[HSE] Ag5 Br8 Ga1 [I-4m2]: calculated min. direct gap = 2.98 eV, calculated fundamental gap including spin–orbit effects = 2.79 eV
[HSE] C4H4BaO6 [P21/c]: calculated min. direct gap = 6.39 eV, calculated fundamental gap including spin–orbit effects = 6.36 eV
[HSE] As1 Ba1 Ca1 I1 [R3m]: calculated min. direct gap = 2.15 eV, calculated fundamental gap including spin–orbit effects = 1.88 eV, calculated minimum direct band gap with spin-orbit coupling = 2.12 eV
[HSE] Co1 Cr1 Fe1 O4 [P4122]: calculated min. direct gap = 3.20 eV
[HSE] As2 Cr1 Mg1 O7 [P21/c]: calculated min. direct gap = 2.80 eV
[HSE] Br1 Cd1 Cl2 Rb1 [P4/mmm]: calculated min. direct gap = 3.42 eV, calculated fundamental gap including spin–orbit effects = 2.64 eV
[HSE] YCrO3 [Pnma]: calculated min. direct gap = 4.50 eV
[HSE] YO(NO3) [Aem2]: calculated min. direct gap = 4.86 eV, calculated fundamental gap including spin–orbit effects = 4.65 eV
[HSE] Ag2 O3 Te1 [P21/c]: calculated min. direct gap = 3.29 eV, calculated fundamental gap including spin–orbit effects = 3.09 eV, calculated minimum direct band gap with spin-orbit coupling = 3.25 eV
[r²SCAN] Hg1 Na2 S4 Th1 [P2/m]: calculated min. direct gap = 1.66 eV, calculated fundamental gap including spin–orbit effects = 1.50 eV
[HSE] F4 Mg1 Sr1 [P21/c]: calculated min. direct gap = 9.01 eV, calculated fundamental gap including spin–orbit effects = 9.00 eV
[r²SCAN] Na1 Rh1 Se2 [P-3m1]: calculated min. direct gap = 1.08 eV
[HSE] Bi2Si2O7 [C2/m]: calculated min. direct gap = 3.54 eV, calculated fundamental gap including spin–orbit effects = 3.00 eV, calculated minimum direct band gap with spin-orbit coupling = 3.05 eV
[HSE] Fr2 Ni3 Se4 [Fmmm]: calculated min. direct gap = 2.37 eV, calculated fundamental gap including spin–orbit effects = 1.95 eV, calculated minimum direct band gap with spin-orbit coupling = 2.35 eV
[HSE] Ce3 Cs3 Pu1 Se8 [R-3m]: calculated min. direct gap = 1.01 eV
[r²SCAN] H2 In1 O6 Pu1 [P-1]: calculated min. direct gap = 1.85 eV, calculated fundamental gap including spin–orbit effects = 1.59 eV